Computed values

β-Si3N4 (space group P63/m), Re on Si's site, net spin 1 μB at charge +2 and 2 μB at charge +1
functional: r2SCAN meta-GGA
remark: such values missed their lab check
emission width at 0 K (electron capture at charge +2): 0.49 eV

defect complex of an oxygen vacancy and an added nitrogen atom near the a-HfO2/a-InGaZn4O7 heterointerface, depth in a-HfO2 = 1.0 Å, relative to interface 1
functional: HISS
remark: one site in one model; shallow levels aren't counted; a nearby site is lower; a lower state of another sort isn't counted; includes a wider rearrangement of the stack
stable charge with the Fermi level at the VBM of amorphous InGaZn4O7: 3 e
stable charge with the Fermi level at the CBM of amorphous InGaZn4O7: -1 e

initially bare Cu(111), then modified (added Cl: 4.6 per nm²), recoil ejection of CuCl from the surface, kick along the outward normal to the group CuCl as a whole with ligands that it shared with its neighbours, which has 9 Cu-Cu and 2 Cl-Cu bonds to the surface and whose Cu lies 1.82 Å below the highest atom, 0.66 nm² cell at 0 K
functional: r2SCAN meta-GGA
mean length of its Cu-Cu bonds to the surface (before the kick): 2.53 Å
mean length of its Cl-Cu bonds to the surface (before the kick): 2.38 Å
Cu-Cl bond length within the group (before the kick): 2.36 Å
total Bader charge of the group (before the kick): -0.38 e
Bader charge of the kicked Cu (before the kick): 0.14 e
mean Bader charge of the Cu bonded to it (before the kick): 0.07 e

dissociative electron ionisation of an isolated RhFCl molecule into RhF⁺, atomic chlorine and 2 outgoing electrons
functional: PBE0-D3(BJ)//ωB97X-D3(BJ)
remark: not checked against measurements
thermochemical threshold energy at 0 K: 12.68 eV

one O2 molecule on free-standing monolayer 1H-WS2 with two S vacancies, one in each face and as close as they can be
functional: RPBE-D3(0) on r²SCAN+rVV10 geometries
remark: r2SCAN+rVV10 missed its lab check on the few such cases measured; one such state, which may not be the lowest
energy relative to the free gas (dissociated and chemisorbed): -8.01 eV

*CH3NCH2 → *CH3NCH + *H over W(110)
functional: harmonic transition-state theory on RPBE//rev-vdW-DF2
log10 of the forward rate constant in s⁻¹ (200 °C): 11.0
log10 of the forward rate constant in s⁻¹ (300 °C): 11.4
log10 of the forward rate constant in s⁻¹ (400 °C): 11.7
log10 of the backward rate constant in s⁻¹ (300 °C, per site at unit coverages): 4.5
log10 of the reaction probability per collision from the gas (300 °C): 0.0

polar orthorhombic (Pca21) ZrO2 with La on 12.5% of the cation sites and compensating vacancies on 3.12% of the O sites, with the dopants filling adjacent cation planes in turn, normal to the polar phase's b axis, stress-free, Zr28La4O62 cell, uniform polarization reversal through the tetragonal structure
functional: r²SCAN+rVV10
remark: not checked against measurements; the tetragonal structure is distorted; the reversed state isn't stable
barrier to reach the tetragonal phase: 11.3 meV per formula unit

amorphous indium gallium zinc oxide with an atomic ratio of In:Ga:Zn = 4:2:3, O atom (bonded to 1 In and 3 Zn; 3.36 Å from the defect) at interstitial H (charge +1; as a hydroxyl; nearest metals Zn at 2.3 Å, Zn at 2.4 Å, Zn at 2.8 Å, In at 2.9 Å and Zn at 2.9 Å)
functional: LAK on r²SCAN geometries
remark: such values missed their lab check; a learned potential made the glass
quadrupole coupling C_Q of ¹⁷O: -3.04 MHz